First-principles data

Cs2Pb2Br3Cl3 in R-3m, +1% biaxial strain in the (0001) plane by GGA-PBEsol => ΔE vs. the undeformed cell 0.433 meV atom⁻¹, direction-averaged in-plane stress σip (positive for tension) 0.220 GPa
KLaSn2O6 in P4/mmm, -2% uniaxial strain along [001] by GGA-PBEsol => ΔE vs. the undeformed cell 4.626 meV atom⁻¹, uniaxial stress (tension positive) -5.640 GPa
ordered Al0.75In0.25 in I4/mmm, +2% biaxial strain in the (001) plane by GGA-PBEsol (remark: doubtful: the k-mesh, or the interpolation on it, may be too coarse) => ΔE vs. the undeformed cell 2.565 meV atom⁻¹, direction-averaged in-plane stress σip (positive for tension) 1.137 GPa
cubic caesium lead fluoride in Pm-3m, +0.75% biaxial strain in the (001) plane by GGA-PBEsol => ΔE vs. the undeformed cell 0.434 meV atom⁻¹, direction-averaged in-plane stress σip (positive for tension) 0.756 GPa